transition-state theory on rev-vdW-DF2//r2SCAN+rVV10 predicts that the etch step (*Ge)(*GeH)2Ge• + CF4(g) → (*Ge)(*GeH)2GeF + CF3(g) (the dangling bond taking F from CF4) on Ge(110) with a monolayer of H (one on each outermost Ge atom) (in-plane cell area of 1.36 nm²) (remark: r2SCAN+rVV10 missed its lab check on barriers; semilocal DFT tends to lower or remove radicals' barriers) has a log10 reaction rate (s⁻¹ per free site, from gas, 1 Torr, 25 °C) of -15.8, a log10 reaction rate (s⁻¹ per free site, from gas, 1 Torr, 250 °C) of -7.5, a log10 reaction rate (s⁻¹ per free site, from gas, 1 Torr, 600 °C) of -2.8 and a log10 k (k in s⁻¹, reaction from the adsorbed state, 25 °C) of -7.5. transition-state theory on HSE06-D3(BJ)//r2SCAN+rVV10 gives the etch step Cl2(g) → Cl (on a further Si) + Cl (on a further Si), with the surface's Si-Si and Si-Si parted, and Si-H formed (the first reaction of Cl2 near the Ge-Si back bond of (*Si)GeCl3) on Si(111) covered by 1 ML H (one per top Si atom) (cell area 1.15 nm²) (remark: r2SCAN+rVV10 missed its lab check on barriers; another bond may react more easily; its electronic state is in doubt) a log10 of the rate per empty site in s⁻¹ for gas-phase reactant at 1 Torr crossing the barrier at 25 °C of -9.7, a log10 of the rate per empty site in s⁻¹ for gas-phase reactant at 1 Torr crossing the barrier at 250 °C of -4.6, a log10 of the rate per empty site in s⁻¹ for gas-phase reactant at 1 Torr crossing the barrier at 600 °C of -1.7, a log10 of the surface reaction rate constant in s⁻¹ at 25 °C, from the adsorbed state of -4.1, a log10 of the surface reaction rate constant in s⁻¹ at 250 °C, from the adsorbed state of 2.7 and a log10 of the surface reaction rate constant in s⁻¹ at 600 °C, from the adsorbed state of 6.4. transition-state theory on rev-vdW-DF2//r2SCAN+rVV10 gives the etch step (*Ge)2(*SiH)Ge• + CF4(g) → (*Ge)2(*SiH)GeF + CF3(g) (the dangling bond taking F from CF4) on Si0.5Ge0.5(100)(2×1) with two H per dimer (one on each atom) (in-plane cell area of 1.22 nm²) (remark: r2SCAN+rVV10 missed its lab check on barriers; one random arrangement of the alloy; semilocal DFT tends to lower or remove radicals' barriers) a log10 reaction rate (s⁻¹ per free site, from gas, 1 Torr, 25 °C) of -15.7, a log10 reaction rate (s⁻¹ per free site, from gas, 1 Torr, 250 °C) of -7.4, a log10 reaction rate (s⁻¹ per free site, from gas, 1 Torr, 600 °C) of -2.7, a log10 k (k in s⁻¹, reaction from the adsorbed state, 25 °C) of -7.8 and a log10 k (k in s⁻¹, reaction from the adsorbed state, 250 °C) of 1.2. transition-state theory on rev-vdW-DF2//r2SCAN+rVV10 gives the reaction N-H* + InCp → N-In* + CpH (first ligand exchange) on (0001) face of β-Si3N4 bearing 6.0 NH2 and 6.0 NH per 100 Å² (simulation cell of area 1.50 nm²) (remark: r2SCAN+rVV10 missed its lab check on barriers; the products lie above the transition state) a log10 reaction rate (s⁻¹ per free site, from the gas, 1 Torr, 100 °C) of -8.2, a log10 reaction rate (s⁻¹ per free site, from the gas, 1 Torr, 200 °C) of -6.2, a log10 reaction rate (s⁻¹ per free site, from the gas, 1 Torr, 300 °C) of -4.9, a log10 reaction rate (s⁻¹ per free site, from the gas, 1 Torr, 400 °C) of -4.0, a base-10 logarithm of the forward reaction rate constant (s⁻¹) from the adsorbed complex at 100 °C of -1.6 and a base-10 logarithm of the forward reaction rate constant (s⁻¹) from the adsorbed complex at 200 °C of 1.2.